hybrid DFT (HSE06) gives a defect pair of Y on the Hf site and an interstitial H atom in monoclinic HfO2 (charge -1, spin 1/2, about C1 symmetry, nucleus: Hf with 7 O at 2.04 to 2.26 Å, 5.64 Å from the atom with the most spin) (remark: hardly checked against measurements for such a metal; this charge is never the stable one; the orbital term is left out, and may be large; the isotropic part lacks core polarization) an isotropic hyperfine coupling constant of ¹⁷⁷Hf of 16.1 MHz and a ¹⁷⁷Hf anisotropic hyperfine parameter b (A∥ = a + 2b) of -0.40 MHz.

r2SCAN on HSE06 geometries predicts that a defect pair of Al on the Zr site and C on the O site in ordered Hf0.5Zr0.5O2 [Pc] (polar orthorhombic phase, Hf and Zr in alternate (001) planes, charge 0, spin 1/2, on the O site with 1 Hf and 2 Zr at a mean 2.11 Å, about C1 symmetry, nucleus: Hf with 7 O at 2.09 to 2.24 Å, 3.11 Å from the atom with the most spin) (remark: the isotropic part lacks core polarization) has an isotropic hyperfine coupling constant of ¹⁷⁷Hf of 21.9 MHz and a ¹⁷⁷Hf anisotropic hyperfine parameter b (A∥ = a + 2b) of 1.15 MHz.